At the r²SCAN+SOC level, tetragonal CuNb2 (100) (I4/mcm, #140) (film 12.5 angstroms in thickness) shows a N(E) within ~0.2 eV of EF of 1.001 states/eV per atom. According to r²SCAN, a neutral N interstitial in hexagonal Ta2CN (P-6m2, #187) (32-atom supercell, referenced to the pure elements) has an E_form of -0.55 eV. According to GGA-PBEsol, tetragonal PdNiBaP4 (I-4m2, #119) (remark: doubtful) has a N(E) within ~0.4 eV of EF of 0.342 states/eV per atom. At the r²SCAN level, FeNi2 (I41/amd) shows an enthalpy of formation of -0.11 eV per atom. At the mBEEF level, Cd substituting for Cu in monoclinic In2Cu2S3Te (C2, #5) (1 out of 8) (remark: doubtful: it includes the strain energy of another functional's geometry) shows a substitutional energy of 0.42 eV. At the HSE level, monoclinic AlAu6Y (010) (C2/m, #12) (film 10.8 angstroms in thickness) (remark: doubtful: it includes the strain energy of another functional's geometry) shows a surface energy σ of 1.02 J m-2. At the r²SCAN level, Ag substituting for Mg (site 1 of 2) in monoclinic HgMg2Te3 (Cc, #9) (x_Ag = 8.33%) shows an a of 7.928 angstrom, a cell parameter along the b axis of 13.77 angstrom, a c-axis lattice parameter of 7.963 angstrom, a doped-site bond distance d_avg, averaged over the 4 nearest neighbours of 2.778 angstrom and a per-atom volume change ΔV/V0 of -0.352 %. According to r²SCAN+D3(BJ), tetragonal AlIn3Pd4 (P4/mmm, #123) (remark: doubtful) has a N(E) within ~0.4 eV of EF of 0.289 states/eV per atom. According to HISS, orthorhombic HfCa2O4 (100) (Pbam, #55) (film 11.4 angstroms in thickness) has a VBM depth below vacuum of 7.17 eV. According to GGA-PBEsol, a (110) slab of RhFe2Zr3 (≈9-Å-thick layer, film plane {110} in the underlying cubic frame) has a theoretical Eg of 0.00 eV. At the r²SCAN level, tetragonal NiCo2ScC (P4/mmm, #123) shows a N(E) within ~0.4 eV of EF of 0.631 states/eV per atom. According to r²SCAN, trigonal ZrHfSbAs (11-20) (P-3m1, #164) (film 5.8 angstroms in thickness) has a surface energy σ of 1.45 J m-2. At the MEAM (force field) level, tetragonal Ni2V3 (001) (I4/mmm, #139) (film 9.5 angstroms in thickness) shows a surface energy σ of 2.33 J m-2. At the TASK level, Cd substituting for In (6-fold site) in Ba2In2O5 (Pmm2) (12.5% Cd) (remark: doubtful: the moment doesn't fit the electron count, so bands are partly filled on this k-mesh) shows a total spin magnetic moment of the cell of 0.555 Bohr magnetons and a largest atomic spin magnetic moment of 0.087 Bohr magnetons. According to r²SCAN, a neutral O interstitial in GdSiO (C2/m) (24-atom cell, from the pure elements) has an E_form of -4.42 eV. At the LDA level, a neutral missing La atom (site 2 of 2) in tetragonal La2GeMoO8 (I-4, #82) (periodic cell with 24 atoms) shows a total spin magnetic moment of the cell of 3 Bohr magnetons and a largest atomic spin magnetic moment of 0.375 Bohr magnetons. At the GGA-PBEsol level, a neutral vanadium antisite on the Mo site in tetragonal CrMoV2 (P4/mmm, #123) (32-atom supercell, referenced to the pure elements) shows an E_form of 0.11 eV. At the r²SCAN+rVV10 level, Ru substituting for In in Bi2Te3-type indium(III) telluride (R-3m, #166) (1 out of 14) shows a N(E) within ~0.4 eV of EF of 0.309 states/eV per atom. At the r²SCAN level, the (10-10) surface of Mg2Rh (P-62m) (19.4 Å film) shows a mean nearest-neighbour (NN) spacing of 2.646 angstrom, a vertical distance between the film's topmost and bottommost nuclei of 17.73 angstrom and a closest atom–atom distance of 2.572 angstrom. According to PET-OMat-S (machine-learned potential), rhombohedral Ge5S2Se2Te (R3m, #160) has a mean atomic volume of 23.7 A^3/atom. According to optB88-vdW, tetragonal Cu2Pt (001) (I41/amd, #141) (film 5.6 angstroms in thickness) (remark: doubtful: it includes the strain energy of another functional's geometry) has a surface energy σ of 2.03 J m-2. At the PBEsol+SOC level, GdP (Fm-3m) shows a N(E) within ~0.2 eV of EF of 0.116 states/eV per atom, a largest atomic spin magnetic moment of 6.756 Bohr magnetons and a maximum absolute m_orb over all atomic sites of 0.022 Bohr magnetons. At the HSE level, a neutral As antisite on the Be site in tetragonal BeSrAsH (P4/nmm, #129) (periodic cell with 32 atoms) (remark: doubtful) shows a total spin magnetic moment of the cell of 0.000 Bohr magnetons and a largest atomic spin magnetic moment of 0.000 Bohr magnetons. According to GGA-PBEsol, monoclinic Sn2Te5 (100) (C2/m, #12) (film 5.8 angstroms in thickness) has a surface energy σ of 0.14 J m-2.